DFT results

The neutral S vacancy (VS) in Sc₄PS₄ (I4/m, no. 87) (36-atom simulation cell) was studied in HSE06 hybrid DFT, where its density of states within about 0.4 eV of the Fermi level equals 0.267 states/eV per atom.

Within HISS, the neutral Ga self-interstitial (Gaᵢ) in GaTi (P1̄, no. 2) (32-atom simulation cell) is found to have a density of states within about 0.4 eV of the Fermi level of 0.480 states/eV per atom.

Within GGA-PBEsol, Pd₃Co₅ (Amm2, no. 38) is found to have a magnetic moment of 1.3 μB per atom.

A substitutional Ge impurity at the Sn site (GeSn) in SnAlAu₂Ba (Cmme, no. 67) (substitution level 1/6) was studied in GGA-PBEsol, where its substitution energy equals 0.4 eV.

A substitutional Mo impurity at the Co site (MoCo) in NiCoSi (Pnma, no. 62) (12.5% Mo substitution) was studied in r2SCAN meta-GGA, where its lattice constant a equals 5.081 Å, its lattice constant b equals 3.669 Å, its lattice constant c equals 6.976 Å, its mean distance from the doped site to its 13 nearest neighbours equals 2.599 Å and its change in volume per atom equals 3.554 %.

Within PET-MAD-S 1.6+D3(BJ) (machine-learned potential), an atomically thin sheet of CaFAt (P4/nmm, no. 129) (2L) is found to have a cleavage energy of 0.2 J/m².

Zn substituting for Li (site 2 of 2) in Li2LaYTe4 (P2/m) (1 in 8) was studied in GGA-PBEsol, where its substitution energy equals 2.2 eV.

Within r2SCAN meta-GGA, the neutral Mo vacancy (VMo) in MoHfAs (P31m, no. 157) (27 atoms per supercell, pure elements as reference) is found to have a formation energy of 0.9 eV.